Computed values

We ran DFT-PBEsol on the band of the bend of OH bonded to two Hf (the highest in wavenumber of 3 such; one mode per cell) at the reacting site before the step O-H* + O-HfCl3* → (O)2HfCl2* + HCl (earlier: HfCl4 binds at O-H and loses Cl as HCl; one surface proton had also moved) on hydroxylated monoclinic HfO2(001), with 7.6 bridging OH per nm² (1.1 nm² cell) (remark: not checked against measurements) and found that its infrared intensity (per cell, field normal to the surface) is 0.0 km/mol.

When the gas-phase silylation Rh(hfac)(CO)2 + SiHCl3 → Rh(SiCl3)(CO)2 + Hhfac (Hhfac: hexafluoroacetylacetone (enol), hfac: hexafluoroacetylacetonate) is calculated with ωB97X-D3(BJ), the transition-state entropy at 298 K and 1 bar (relative to the separated reactants, singlet path, step 1 of 2) is -177.4 J/(mol K) and the zero-point contribution to the transition-state enthalpy (relative to the separated reactants, singlet path, step 1 of 2) is -0.5 kJ/mol.

We ran DD-RSH-CAM on an interstitial platinum atom in zinc-blende BAs (remark: a lower state may be missing; spin-orbit coupling matters here, and is left out; less sure for a partly filled d or f shell; this method missed its lab check) and found that its transition level above valence band (+1/0) is 0.26 eV and its transition level below conduction band (+1/0) is 1.53 eV.

When Cl-precovered Mo(321) (7.2 Cl per nm²) with adsorbed CH2OH (1.11 nm² cell) is calculated with r2SCAN+rVV10//rev-vdW-DF2 (remark: the same calculation in rev-vdW-DF2 missed its lab check on clean surfaces), the formation energy (against CH4(g), H2O(g) and H2(g)) is 0.82 eV and the change in adsorption energy from the clean surface (positive if weaker) is 0.58 eV.

When an O vacancy near the interface of orthorhombic HfO2(100) on amorphous Al2O3 (5.8 Å into the orthorhombic HfO2 from interface 2, at a site bonded to 3 Hf) is calculated with hybrid DFT (HSE06) (remark: one site in one model; this method missed its lab check), the vertical level above valence band of orthorhombic HfO2 (charge +2 to +1) is 4.95 eV, the relaxation energy after the vertical transition (charge +2 to +1) is 1.27 eV, the vertical level above valence band of orthorhombic HfO2 (charge +1 to +2) is 2.42 eV, the relaxation energy after the vertical transition (charge +1 to +2) is 1.27 eV and the mass-weighted displacement ΔQ between the charge states (+2/+1) is 4.1 amu^½ Å.

We ran RPBE on rescaled r2SCAN geometries on an interstitial sulfur atom in titanium silicide TiSi2 (Fddd) (another low site, S takes a site of Si and pushes that atom out, S next to 5 Ti and 6 Si, host Si displaced off the lattice sites, 0.04 Å from the nearest ideal Si site) (remark: not checked against measurements; the lowest interstitial has a host atom off its site, which may take a high barrier to reach) and found that its relative energy (above r2SCAN's most stable site, which has S next to 5 Ti and 4 Si, host Si displaced off the lattice sites; without zero-point energy) is 0.08 eV.

When a pair made of a carbon-for-boron substitution and a carbon-for-boron substitution in hexagonal BN (at the measured lattice, charge +1, C2v symmetry, atom: one of the defect's two C, with 3 N as neighbours) is calculated with DFT (r2SCAN), the single-atom (Einstein) wavenumber (stiffest axis, with all other atoms held) is 1171 cm-1, the single-atom (Einstein) wavenumber (middle axis, with all other atoms held) is 1157 cm-1 and the single-atom (Einstein) wavenumber (softest axis, with all other atoms held) is 435 cm-1.

When interstitial Ti in wurtzite AlN (P63mc) (charge +2, 2 unpaired electrons, no free-carrier scattering, averaged over directions) is calculated with HSE06 (partly with r2SCAN force constants) + T-matrix and Boltzmann transport (remark: the same calculation in r2SCAN missed its lab check on dopants that give free carriers; the defect's scattering is probably a little low; leaves out scattering by the defect's spin or reorientation), the lattice thermal conductivity at 300 K (1e17 defects/cm³) is 339 W/(m K), the lattice thermal conductivity at 300 K (1e18 defects/cm³) is 332 W/(m K), the lattice thermal conductivity at 300 K (1e19 defects/cm³) is 283 W/(m K), the lattice thermal conductivity at 300 K (1e20 defects/cm³) is 149 W/(m K) and the lattice thermal conductivity at 300 K (1e21 defects/cm³) is 52.6 W/(m K).

When a free-standing 3.11 nm thick (110) film of CuAl2 (I4/mcm) (29 atomic layers, both faces Al-terminated and cut 1.35 Å above the next Al layer, with 4.9 O atoms/nm² adsorbed in an ordered layer on the top face, 300 K, current along [1-1-1]) is calculated with DFT (r2SCAN) (remark: not checked against measurements), the ballistic conductance per width is 23.9 G₀/nm, the ballistic conductance per cross-sectional area is 0.596 ×10¹⁵ S/m², the ratio to the bulk's ballistic conductance per area is 0.624, the ratio to the bulk's conductivity (at the same constant relaxation time) is 0.446 and the ratio to the clean film's ballistic conductance (along the same crystal direction) is 0.756.

When MeCp-precovered Ru(0001) (1.9 ligands/nm²) with adsorbed O2 (1.59 nm² cell) is calculated with rev-vdW-DF2 (remark: an adsorbed state may be short-lived), the net Bader charge on the adsorbate is -0.92 e, the work function change on adsorption is 0.15 eV and the highest harmonic wavenumber of the adsorbate is 574 cm-1.

When an O atom (bonded to 1 In and 2 Ga; 2.96 Å from the defect) at an O vacancy holding two H (charge 0; as two H on metals; the missing O was bonded to 2 In and 2 Ga; nearest metals Ga at 2.2 Å, In at 2.3 Å, In at 2.4 Å, Ga at 2.5 Å and In at 3.4 Å) in amorphous In-Ga-Zn oxide (In:Ga:Zn = 2:3:1) is calculated with LAK on r2SCAN geometries (remark: such values missed their lab check; a learned potential made the glass), the quadrupole coupling C_Q of ¹⁷O is 5.43 MHz.

We ran r2SCAN with semicore states on an In atom (bonded to 6 O at 2.14 to 2.25 Å) in amorphous In-Ga-Zn-O (In:Ga:Zn = 5:1:3) (defect-free, quenched sample 6) (remark: such values missed their lab check, which had only other elements; a learned potential made the glass) and found that its quadrupole coupling C_Q of ¹¹⁵In is 182 MHz.

When Hf(NH)Br3(ad) → Hf(HBr)NBr2(ad) on HfN(100) (Hf/N-terminated) is calculated with rev-vdW-DF2 (remark: this method puts whole depositions too far uphill), the reaction energy (each species adsorbed separately) is 3.08 eV.

We ran G0W0@ωB97X-D3(BJ)//ωB97X-D3(BJ) on gaseous HfH(iPr)3 (name: hydridotriisopropylhafnium) (remark: not checked against measurements) and found that its binding energy of occupied level 1 (counted from the highest, with levels of like energy grouped) is 8.6 eV, its binding energy of occupied level 2 (counted from the highest, with levels of like energy grouped) is 10.1 eV, its binding energy of occupied level 3 (counted from the highest, with levels of like energy grouped) is 11.9 eV, its binding energy of occupied level 4 (counted from the highest, with levels of like energy grouped) is 11.9 eV, its binding energy of occupied level 5 (counted from the highest, with levels of like energy grouped) is 12.2 eV and its binding energy of occupied level 6 (counted from the highest, with levels of like energy grouped) is 12.3 eV.

When a silicon-for-cadmium substitution in magnesium cadmium telluride Mg3CdTe4 (P-43m) (an ordered alloy) is calculated with r2SCAN+rVV10, the Bader charge of the Si atom (defect charge +2) is 0.85 e, the Bader charge of the Si atom (defect charge +1) is 0.60 e, the Bader charge of the Si atom (defect charge 0) is 0.50 e and the Bader charge of the Si atom (defect charge -1) is 0.06 e.

When a Zn atom (bonded to 3 O; to 4 O without the defect; 3.86 Å from the defect) at an O vacancy holding one H (charge +1; as H on metal; the missing O was bonded to 1 Ga and 3 Zn; nearest metals Zn at 1.7 Å, Zn at 2.1 Å, Ga at 2.7 Å, Zn at 2.7 Å and Ga at 3.5 Å) in amorphous In-Ga-Zn-O (In:Ga:Zn = 1:3:6) is calculated with LAK on r2SCAN geometries (remark: such values missed their lab check; a learned potential made the glass), the quadrupole coupling C_Q of ⁶⁷Zn is 49.6 MHz.

We ran hybrid DFT (HSE06) on a pair made of a fluorine-for-oxygen substitution and a niobium-for-zirconium substitution in monoclinic ZrO2 (charge 0, spin 1, on the O site with 3 Zr at a mean 2.09 Å, about C1 symmetry, nucleus: O with 3 Zr at 2.13 to 2.25 Å and 1 Nb at 2.20 Å, 2.2 Å from the atom with the most spin) and found that its isotropic ¹⁷O hyperfine coupling a is 0.38 MHz, its axial ¹⁷O hyperfine coupling b (A∥ = a + 2b) is -2.34 MHz, its quadrupole coupling eQVzz/h of ¹⁷O is -0.77 MHz, its field-gradient asymmetry η is 0.57, its net spin on the atom (in its Voronoi cell) is 0.061 electrons and its net p spin on the atom (in its PAW sphere) is 0.013 electrons.

When interstitial Ga near the interface of amorphous Al2O3 on amorphous InGaZn4O7 (4.7 Å into the amorphous Al2O3 from interface 1, bonded to 5 O at charge +3, bonded to 1 Al + 2 O at charge +1) is calculated with TASK (remark: one site in one model; not converged with the cell's size; the same calculation in HSE06 missed its lab check), the transition level above valence band of amorphous InGaZn4O7 (+3/+1) is 1.94 eV.

We ran r2SCAN+rVV10 on the reaction Zn(PEt3)* + PEt3(g) → Zn(PEt3)2* at a top Zn atom (originally bonded to 4 Cl) on δ-ZnCl2(100) (1.82 nm² cell) (remark: not checked against measurements) and found that its reaction energy of the ligand's uptake is -0.82 eV.

When the etch step (*O)3SiH + H2O(g) → (*O)2SiH(OH) + *OH (H2O breaking the Si-O back bond) on α-SiO2 (cristobalite) (101) with 4.9 surface Si-H per nm² (1.63 nm² cell) is calculated with rev-vdW-DF2//r2SCAN+rVV10 (remark: r2SCAN+rVV10 missed its lab check on barriers), the activation barrier (from the adsorbed state) is 1.37 eV, the transition-state energy (relative to the separated reactants) is 1.15 eV, the reverse barrier is 0.60 eV and the overall barrier (largest rise from any state to a later one) is 1.37 eV.

We ran PBE0-D3(BJ)/SMD//B3LYP-D4 on the aqueous-phase oxidation of GeH2(SiH3)-SiH3 (a model cluster for SiGe) with H2O2 at the Ge-Si bond (2 further explicit waters, etchant at 1 mol/L, multistep oxidation) (remark: this method missed its lab check; the change with temperature is unreliable; ωB97M-V's barriers for Ge and SiGe are far above those from measured etch rates) and found that its log10 of the Eyring rate per bond in s⁻¹ (80 °C, 1 mol/L of etchant) is -7.3.

When the reaction AlH(CH3)2* → AlH(CH3)* + CH3* on Al/Sc-terminated Al3Sc(111) precovered with 2.5 (MeCp) per nm² (2.03 nm² cell) is calculated with RPBE//rev-vdW-DF2 (remark: this method puts whole depositions too far uphill; the surface itself rearranges; the layer rearranges into a higher form than its reference, and a lower one may exist; may include a further rebuilding of the surface), the reaction energy (each species adsorbed separately) is -0.07 eV.

We ran r2SCAN+rVV10 on substitutional defect Ti_Se in an unsupported InSe sheet one monolayer thick (remark: the same atoms are lower as another defect; a lower bound, as the guest's own compounds aren't counted; not checked against measurements) and found that its formation energy when neutral (In-rich, with Ti from hcp Ti) is 2.67 eV and its formation energy when neutral (Se-rich, with Ti from hcp Ti) is 3.86 eV.

When the reaction B-O + H2 → B-H + H-O of one molecule with one B-O bond in borosilicate glass with four B to 15 Si (modelled as Si30B8O72) (at one 1.38 Å bond picked for a low product, with the attacked B bonded to 3 O, and the leaving O to 2 B at an angle of 130° to the bond, at the transition state) is calculated with r2SCAN+rVV10 (remark: the glass is a bond-switching model), the imaginary wavenumber with the rest of the glass held still is 1315 cm-1, the distance from the attacked B to the leaving O is 1.62 Å, the distance from the attacked B to the molecule's attacking H is 1.37 Å, the distance from the molecule's attacking H to the transferred H is 1.07 Å and the distance from the leaving O to the transferred H is 1.20 Å.

We ran r2SCAN+rVV10 on threefold-coordinated Si atom bonded to two Si and one O, close to the Al2O3/Si(001) interface (0.6 Å into the Si from interface 2, the lower (001) face of Si against Al2O3, total charge 0, reaction: Si• + HCl → Si-Cl + H) (remark: one path at one site in one model; the released atom ends up bonded, not free; an end point may not be fully relaxed; more than one step, with one saddle converged; the path dips below its end; not checked against measurements) and found that its reverse barrier is 1.35 eV.

When the reaction Sc* + 3 F* + H(Me2amd)(g) → Sc vacancy + ScF2(Me2amd)(g) + HF(g) (Me2amd = N,N'-dimethylacetamidinate) at a top Sc atom (originally bonded to 6 F) on six-coordinated surface site of ScF3(100) (1.62 nm² cell) is calculated with HSE06-D3(BJ)//r2SCAN+rVV10 (remark: r2SCAN+rVV10 missed its lab check on which materials etch; includes a rearrangement of the surface; the vacancy's form may be peculiar to r2SCAN+rVV10), the overall reaction energy per atom removed is 4.91 eV.

We ran harmonic transition-state theory on rev-vdW-DF2 on the reaction NH3* + Cl* → NH2* + HCl* on Sc/Si-terminated ScSi(010) (axes c < a < b) (remark: this method missed its lab check on barriers; freeing the products takes more than this barrier; the path's real top is probably higher; only an estimate, as no saddle converged; a reactant or product has no intact minimum) and found that its log10 of the forward rate constant in s⁻¹ (200 °C, per site at unit coverages) is -5.4, its log10 of the forward rate constant in s⁻¹ (300 °C, per site at unit coverages) is -2.2 and its log10 of the forward rate constant in s⁻¹ (400 °C, per site at unit coverages) is 0.0.

When a chromium-for-titanium substitution in anatase (TiO2) (charge +1, spin 1/2, about Cs symmetry, nucleus: O with 1 Cr at 1.90 Å and 2 Ti at 1.96 to 1.98 Å, 1.9 Å from the atom with the most spin, mean of 2 alike) is calculated with hybrid DFT (HSE06), the isotropic ¹⁷O hyperfine coupling a is 3.15 MHz, the axial ¹⁷O hyperfine coupling b (A∥ = a + 2b) is -5.42 MHz, the quadrupole coupling eQVzz/h of ¹⁷O is -3.55 MHz, the field-gradient asymmetry η is 0.21, the net spin on the atom (in its Voronoi cell) is 0.015 electrons and the net p spin on the atom (in its PAW sphere) is 0.005 electrons.

When the reaction InMe3 → InMe2* + Me* (dissociative adsorption) on bare Cu2O(111) (1.24 nm² cell) is calculated with transition-state theory on rev-vdW-DF2//r2SCAN+rVV10 (remark: r2SCAN+rVV10 missed its lab check on barriers; a lower path may exist; a more strongly bound state lies off this path; the gas binds more strongly elsewhere, from where a barrier would be higher; the reference surface relaxed to a lower form; the surface rearranged as it relaxed), the log10 of the rate constant of crossing the barrier in s⁻¹ (from the adsorbed state, 100 °C) is 8.2, the log10 of the rate constant of crossing the barrier in s⁻¹ (from the adsorbed state, 200 °C) is 9.1, the log10 of the rate constant of crossing the barrier in s⁻¹ (from the adsorbed state, 300 °C) is 9.7 and the log10 of the rate constant of crossing the barrier in s⁻¹ (from the adsorbed state, 400 °C) is 10.1.

We ran PBEsol at r2SCAN's lattice on a pair made of a silicon antisite on the carbon site and a silicon antisite on the carbon site in 4H-SiC (4H polytype, charge +1, Cs symmetry, local vibrational mode: the 3rd highest of 3, in a phonon gap) (remark: its lab check passed, but had no case like this) and found that its harmonic wavenumber is 629 cm-1.

We ran r2SCAN+rVV10 on AsH3 adsorbed on the clean GaAs(110) surface (coverage 0.74 per nm², intact) and found that its net Bader charge on the adsorbate is 0.13 e and its vacuum level shift on adsorption is -0.49 eV.

When Mo at the Σ3 (112)[1-10] symmetric tilt grain boundary in fcc Ir (substituting for Ir, 5.52 solute atoms per nm²) is calculated with DFT (r2SCAN) (remark: the solute's site lies off the boundary plane), the shortest Mo-Ir distance is 2.63 Å, the shortest Mo-Mo distance is 2.72 Å, the Bader charge of the Mo solute is 1.06 e and the expansion normal to the boundary, relative to the clean one is 0.03 Å.